## BiCa₂As(110) surface [P4/mmm, #123], 10.0 Å thin film
HSE06 hybrid DFT results
work function: 3.85 eV

## Cu₆La₂Sr(101̄0) surface [P6/mmm, #191], 6.4 Å thin film
HSE06 hybrid DFT results
work function: 3.19 eV

## In2HfO5, (001) film, about 11 Å thick (on the ordered crystal's own axes)
TASK results
electron affinity: 2.52 eV

## ZnAgAu₆Sr₂ [C2/m, #12], point defect V(Sr)⁰, 30-atom host supercell
DFT (PBEsol) results
density of states within about 0.4 eV of the Fermi level: 0.343 states/eV per atom

## SrGeN₂(001) surface [P2₁/c, #14], 5.2 Å thin film
SCAN+rVV10 results
theoretical band gap: 1.60 eV

## SrHfO₃ (strontium hafnate) [Cmcm, #63]
DFT (PBEsol) results
bulk modulus: 76 GPa

## CuSiO₃ (copper metasilicate) [Pmma, #51]
BEEF-vdW results
remark: not the ground state
largest spin moment on one atom: 0.639 μB

## ULi₂N₂ [P3̄m1, #164], point defect P(N), on 1 of 18 sublattice sites
r2SCAN meta-GGA results
density of states within about 0.4 eV of the Fermi level: 0.367 states/eV per atom
spin polarisation near the Fermi level: 95.19 %
net spin moment of the cell: 18 μB
largest spin moment on one atom: 1.670 μB

## Ge2Te3, sheet
r2SCAN meta-GGA results
work function: 5.14 eV

## Y₅CS₅(010) surface [C2/m, #12], 8.1 Å thin film
DFT (PBEsol) results
theoretical band gap: 0.00 eV

## Al₅Ga₃As₈ [Pmm2, #25], point defect Ga(Al)⁰ (site 2 of 4), 64-atom cell, μi = μi(pure element)
DFT-LDA results
remark: doubtful: it includes the strain energy of another functional's geometry
formation energy: 0.36 eV

## SnS₂ (tin disulfide) [Pa3̄, #205]
vdW-DF3-opt1 results
volume: 21.2 Å³ per atom